Within rev-vdW-DF2, the W(CH2)(CH3)/W(110) adsorption system is found to have a shortest W-W bond length at the adsorbate/surface interface of 2.48 Å, a shortest C–W bond length between adsorbate and surface of 2.22 Å, a shortest H–W bond length between adsorbate and surface of 2.04 Å, a max. W-C bond length (adsorbate) of 2.21 Å and a max. C-H bond length (adsorbate) of 1.20 Å.